low-density a-InGaZnO4 (ρ = 5.24 g/cm³), O atom (bonded to 1 In and 2 Ga; to 1 In, 2 Ga and 1 Zn without the defect; 2.42 Å from the defect) at an O vacancy (charge +2; the missing O was bonded to 1 In, 1 Ga and 1 Zn; nearest metals Ga at 2.4 Å, In at 2.5 Å, Zn at 2.6 Å, Ga at 2.8 Å and Zn at 3.3 Å) by r2SCAN (remark: not checked against measurements; a learned potential made the glass; without the cell's charged background, about 0.2 eV higher per unit of positive charge; with the core hole its sign may differ) => initial-state O 1s binding-energy shift (relative to its element's mean in the defect-free film) 0.60 eV, initial-state O 1s binding-energy shift (relative to the same atom without the defect) 0.30 eV
N-decorated O vacancy near the interface of amorphous HfO2 on amorphous SiO2, 1.2 Å into the amorphous HfO2 from interface 1 by HISS (remark: one site in one model; a metastable level in HSE06; the passivant doesn't stay bonded at the defect; a nearby site is lower; a lower state of another sort isn't counted; includes a wider rearrangement of the stack; an unsure charge correction; the same calculation in HSE06 missed its lab check) => transition level above valence band of amorphous HfO2 (+5/+4) 2.30 eV
Zr at an W site in a-W4N, mean over sites by PBEsol on r2SCAN geometries (remark: not checked against measurements; a learned potential made the glass) => substitution energy (against bulk Zr and bulk W) -0.17 eV
ZrSiO4 (space group I41/amd), P on Si's site next to a vacancy of Si, charge 0, Cs symmetry, atom: the defect's O, with 1 O and 2 Zr as neighbours by r2SCAN => single-atom (Einstein) wavenumber (stiffest axis, with all other atoms held) 880 cm-1, single-atom (Einstein) wavenumber (middle axis, with all other atoms held) 379 cm-1, single-atom (Einstein) wavenumber (softest axis, with all other atoms held) 218 cm-1
layer of adsorbed CH3 on the Al/Cu-terminated (001) facet of η2-CuAl (lattice axes ordered b < c < a), 1.23 nm² cell by rev-vdW-DF2 (remark: not checked against measurements; the surface itself rearranges; at best metastable in rev-vdW-DF2; may be far too high, as forms that rebuild the surface were set aside) => mean adsorption energy per adsorbate (negative if bound) (10.6 per nm²) -1.78 eV
amorphous In-Ga-Zn oxide (In:Ga:Zn = 3:2:1), O atom (bonded to 1 Ga and 3 Zn; 3.01 Å from the defect) at an O vacancy with one H 2.4 Å away (charge -1; as H on metal; the missing O was bonded to 1 In, 1 Ga and 2 Zn; the metals nearest to the vacant site are In at 1.7 Å, In at 1.9 Å, Ga at 2.5 Å, In at 2.5 Å and In at 3.4 Å) by LAK on r2SCAN geometries (remark: such values missed their lab check; a learned potential made the glass; it may ionize in a larger cell; metals trap two of the electrons, and in HSE06 such forms are almost never as stable as charge +1) => quadrupole coupling C_Q of ¹⁷O -2.50 MHz
the reaction Co(CO)3(NO)* → Co(CO)2(NO)* + CO* on Co/Si-terminated CoSi(100) precovered with 20.5 Co per nm², 1.17 nm² cell by rev-vdW-DF2 => Co-C distance in the transition state (breaking bond) 2.33 Å, magnitude of the transition state's imaginary frequency (rigid slab) 111 cm-1, net Bader charge on the adsorbate in the transition state -1.62 e, zero-point correction to the forward barrier -0.01 eV
Mo (space group Im-3m), randomly placed Mg atoms on Mo sites, 6.0 per 100 lattice sites by PBEsol => density 9.96 g/cm³, volume change from the perfect crystal with as many sites (uncertain by 0.5 points or more) 0.4 %
α-quartz GeO2, nearest-neighbor Hf(Ge)–Si(Ge) pair, charge 0, C1 symmetry, local vibrational mode: the 3rd highest of 9, mainly a stretch of O-Si by r2SCAN (remark: its lab check passed, but had no case like this; may lie within the host's longitudinal optical band) => harmonic wavenumber 1011 cm-1, harmonic wavenumber (³⁰Si in place of ²⁸Si at the defect's Si) 1005 cm-1
α-cristobalite SiO2(101) with 4.9 single silanols per nm², band of the Si-O stretch of OH bonded to Si (2 modes per cell) at the reacting site before the step Hf-O-H* + SiH(NMe2)3 → Hf-O-SiH(NMe2)2* + HNMe2 (earlier: HfCl4 binds at O-H and loses Cl as HCl, then H2O replaces the grafted group's Cl with OH, releasing HCl (three times)), 1.6 nm² cell by rev-vdW-DF2 (remark: such values missed their lab check in r2SCAN+rVV10) => harmonic wavenumber (intensity-weighted mean) 919 cm-1
fluorine outdiffusion at the ruthenium (10-11) surface, 1.5 F atoms/nm², from its most stable site 2.15 to 4.3 Å deep to that up to 2.15 Å deep by RPBE on rescaled rev-vdW-DF2 geometries (remark: not checked against measurements; metastable, as a structure with a displaced host atom lies lower; the saddle leads to a state with a displaced host atom) => overall barrier (without zero-point energy) 0.56 eV
HfO2 (amorphous, 6.7 surface OH per nm²), surface O atom (bonded to 2 Hf, and to N of the adsorbate; 2.2 Å below the adsorbate-free surface's top heavy atom) beside intact adsorbed NH, coverage 0.84 per nm² by PBEsol ΔSCF on r2SCAN+rVV10 geometries (remark: its lab check passed, but had no case like this; one small patch, and a learned potential made the glass; a bond of the surface opens) => core-level O 1s binding energy (from the vacuum level of the adsorbate-free surface, calibrated to one measured line) 536.17 eV, core-level O 1s binding-energy shift (relative to the substrate's own line) 1.66 eV
monolayer H-terminated Ge(110) (one H per top Ge atom) after uptake of a further 1.5 H atoms per nm², 1.36 nm² cell by r2SCAN+rVV10 (remark: a rebuilt layer, which a real surface needn't reach) => mean Bader charge before the modification (surface Ge bonded to 1 H of the added atoms) 0.15 e, mean Bader charge after the modification (surface Ge bonded to 1 H of the added atoms) 0.48 e, mean length of the intact back bonds to Ge before the modification (surface Ge bonded to 1 H of the added atoms) 2.441 Å, mean length of the intact back bonds to Ge after the modification (surface Ge bonded to 1 H of the added atoms) 2.439 Å
Pt (space group Fm-3m), S trapped at a vacancy, S next to 8 Pt, including the vacancy's formation, S taken from S2 gas by RPBE on rescaled r2SCAN geometries (remark: not checked against measurements; run without spin, though r2SCAN would give the crystal moments) => solution energy (without zero-point energy) 0.69 eV, solution energy (with zero-point energy from r2SCAN) 0.72 eV
CCHCHCHCC* → CCCHCHCC* + H* on Ir(100) by optB88-vdW//rev-vdW-DF2 (remark: not checked against measurements) => reaction energy (each species adsorbed separately) -0.32 eV
theta-Al2O3, Zn diffusing interstitially, path: the lowest for long-range travel along one line, charge +2 by r2SCAN (remark: not checked against measurements) => lowest principal value of the saddle's elastic dipole less the ground state's orientation average (positive if it expands the crystal) -18.9 eV, middle principal value of the saddle's elastic dipole less the ground state's orientation average (positive if it expands the crystal) 0.4 eV, highest principal value of the saddle's elastic dipole less the ground state's orientation average (positive if it expands the crystal) 12.2 eV